Calculated properties

With r2SCAN+rVV10 + harmonic transition-state theory on rescaled rev-vdW-DF2 geometries and vibrations, we obtain for inward transport of atomic hydrogen at the Al3Ta (110) facet terminated by aluminum (the most weakly bound atom of an adsorbed layer of 10.0 H atoms/nm² (7 per cell), with the others left on the surface, from its most stable site up to 2.15 Å deep to that 2.15 to 5 Å deep, no tunneling) (remark: not checked against measurements; a lower route may have been missed) a log₁₀ rate constant (s⁻¹) at 200 °C of 1.8, a log₁₀ rate constant (s⁻¹) at 300 °C of 3.9 and a log₁₀ rate constant (s⁻¹) at 400 °C of 5.3.

With PBEsol on r2SCAN geometries, we obtain for the Ru_{i} defect in Ti3SiC2 (P63/mmc, hexagonal) (remark: not checked against measurements) a dissolution energy of Ru, referenced to bulk Ru of 0.85 eV.

With RPBE on rescaled r2SCAN geometries, we obtain for a self-supporting film (orientation (111), thickness 1.84 nm) of CoSi2 (Fm-3m, cubic) (18 atomic planes, both surfaces ending in Si 0.77 Å above the adjacent Co plane as cut, ordered O overlayer adsorbed on the upper surface at a coverage of 8.2 atoms nm⁻²) (remark: not checked against measurements) an adsorption energy per O atom relative to ½ O2 (negative = bound, no ZPE) of -2.22 eV.

With optB88-vdW//rev-vdW-DF2, we obtain for TaF on the Si-terminated (10-12) surface of TaSi2 (remark: the same calculation in rev-vdW-DF2 missed its lab check) a formation energy referenced to solid Ta and gas-phase HF and H2 of -1.65 eV.

With PBEsol on r2SCAN+rVV10 geometries, we obtain for rutile TiO2 ((100) film strained 50% of the way to the lattice of SnO2, space group Pnn2, the ideal rutile cell's axes) (remark: not checked against measurements) a mean Z*_aa(Ti) of 5.99 e, an average Born effective charge of Ti along the b axis of 6.41 e, a Born effective charge along c averaged over all Ti ions of 6.73 e, a mean Z*_aa(O) of -3.00 e, an average Born effective charge of O along the b axis of -3.21 e and a Born effective charge along c averaged over all O ions of -3.37 e.

Calculations on an O atom (neighbours Ga at 1.82 Å (which has 4 O), Zn at 1.94 Å (4 O), Zn at 2.02 Å (4 O); 2.57 Å from the defect) at interstitial H (charge -1; as H on metal; nearest metals Zn at 1.6 Å, Zn at 1.8 Å, In at 2.9 Å, Zn at 3.0 Å and In at 3.3 Å) in a-InGaZnO (In:Ga:Zn = 1:1:4) with r2SCAN (remark: not checked against measurements; a learned potential made the glass; usually not the lowest form at this charge; without the cell's charged background, about 0.2 eV higher per unit of positive charge; with the core hole its sign may differ) yield an initial-state chemical shift of the O 1s binding energy from its mean in the defect-free film of -0.57 eV and an initial-state chemical shift of the O 1s XPS binding energy from the same atom's defect-free value of -0.85 eV.

With HSE06 on r2SCAN geometries, we obtain for an O atom (bonded to 3 In; 3.89 Å from the defect) at interstitial H (charge -1; as a hydroxyl; nearest metals In at 2.5 Å, In at 2.7 Å, In at 2.7 Å, In at 2.7 Å and In at 2.8 Å) in amorphous In-Ga mixed oxide with a molar In-to-Ga ratio of 3:1 (remark: such values missed their lab check; a learned potential made the glass; it may ionize in a larger cell; metals trap two of the electrons, and in HSE06 such forms are almost never as stable as charge +1) a ¹⁷O NMR quadrupolar coupling parameter C_Q of 3.85 MHz.

With LDA, we obtain for perovskite-structured SrHfO3 ((111) film at 0% biaxial strain, space group Pnma, pseudocubic axes a ≤ b ≤ c, single domain at 0 K and fixed strain) (remark: not checked against measurements) a smallest eigenvalue of the static dielectric tensor of 26.2, a principal static dielectric constant ε_2 (ε_1 ≤ ε_2 ≤ ε_3) of 28.9 and a largest principal static dielectric constant of 29.4.